Simulation summary

## Cr2Ti2HfZrN6 (space group C2)
r2SCAN results
remark: doubtful: it includes the strain energy of another functional's geometry
alloy formation enthalpy from the Imm2 parent compounds CrTiZrN₃ and CrTiHfN₃: -0.005 meV/atom